{"compound": "aluminum nitride", "system": "pair made of a Ge dopant on an Al site and a N-site vacancy, charge state -2", "method": "r2SCAN meta-GGA", "remark": "such values missed their lab check, which had only other elements", "initial-state Al 2p binding-energy shift from the perfect crystal (mean over 2 atoms 3.4 Å from the defect's centre, the lower in value of 2 sorts there) [eV]": -1.21, "initial-state Al 2p binding-energy shift from the perfect crystal (one atom 3.4 Å from the defect's centre, the higher in value of 2 sorts there) [eV]": -0.79, "initial-state Al 2p binding-energy shift from the perfect crystal (one atom 3.6 Å from the defect's centre) [eV]": -1.17}
{"compound": "aluminum arsenide", "system": "Te dopant on an As site, charge state +1", "method": "r2SCAN meta-GGA", "remark": "such values missed their lab check, which had only other elements; one k-point can split like atoms by about 0.3 eV", "initial-state Al 2p binding-energy shift from the perfect crystal (mean over 4 atoms 2.7 Å from the defect's centre) [eV]": 0.57}